Computed values

monoclinic CrLi₂Br₄ [C2/m, #12], -0.8% biaxial strain in the (010) plane
functional: DFT (r2SCAN)
electron effective mass: 1.69 m_e

Mg2RuH6 [Fm-3m], at 3 GPa
functional: MS2
electron effective mass: 0.75 m_e

trigonal ULi₄Cs₂O₆ [P3̄m1, #164]
functional: hybrid DFT (HSE06)
electron effective mass: 5.21 m_e

cubic BaKP [F4̄3m, #216]
functional: DFT-LDA
electron effective mass: 0.26 m_e

Rb3TaS4 [I-43m], on the lattice of Rb3TaSe4
functional: DFT (PBEsol)
electron effective mass: 0.91 m_e

BaCdO2 [P4/nmm]
functional: mTASK
electron effective mass: 0.29 m_e

triclinic C₁₆H₁₂N₈Se₂ [P1̄, #2], at 4.5 GPa
functional: DFT-LDA
remark: doubtful
electron effective mass: 3.51 m_e

orthorhombic CdPb₃S₄ [Pmm2, #25]
functional: DFT (r2SCAN)
remark: doubtful
electron effective mass: 0.20 m_e

orthorhombic C₆H₁₁NO₂ [Pna2₁, #33], at 6 GPa
functional: HSE06+D3
electron effective mass: 1.77 m_e

monoclinic SnCd₂S₃ [C2/m, #12], C2/m order
functional: hybrid DFT (HSE06)
electron effective mass: 0.24 m_e

tetragonal nickel niobate [P4̄2₁m, #113]
functional: DFT (PBEsol)
electron effective mass: 5.38 m_e

tetragonal W₂PbSrSe₈ [I4̄, #82]
functional: AK13
remark: doubtful
electron effective mass: 1.43 m_e

tetragonal UAg₂O₄ [I4/mmm, #139]
functional: hybrid DFT (HSE06)
electron effective mass: 0.54 m_e

tetragonal carbon dioxide [P4₂/mnm, #136], at 1 GPa
functional: SCAN+rVV10
electron effective mass: 0.75 m_e

trigonal ZrCdN₂ [P3m1, #156], on the lattice of ZnZrN2
functional: DFT (r2SCAN)
electron effective mass: 0.43 m_e

tetragonal Ag₂SrS₂ [I4₁/amd, #141]
functional: DFT (PBEsol)
electron effective mass: 0.23 m_e

monoclinic HgMg₄S₂Te₃ [Cm, #8]
functional: DFT (PBEsol)
electron effective mass: 0.18 m_e

Ba3Ga2O6 [I4/mmm]
functional: MGGAC
electron effective mass: 0.42 m_e

SbGaO2S [P4mm]
functional: PBEsol+D3(BJ)
electron effective mass: 0.29 m_e

delafossite cuprous aluminate [R3̄m, #166], -2% uniaxial strain along [0001]
functional: LAK
electron effective mass: 0.75 m_e

hexagonal BiLiBa [P6₃/mmc, #194], +1.8% shear strain between [0001] and [1-100]
functional: DFT (PBEsol)
remark: doubtful
electron effective mass: 0.30 m_e

tetragonal ScB₄N₅ [I4̄, #82]
functional: hybrid DFT (HSE06)
electron effective mass: 1.82 m_e

rhombohedral BiSc₂LiO₆ [R3, #146]
functional: DFT (r2SCAN)
remark: doubtful
electron effective mass: 0.79 m_e

orthorhombic Al₃Ga₄Sb₄As₃ [Imm2, #44]
functional: DFT-LDA
remark: doubtful
electron effective mass: 0.05 m_e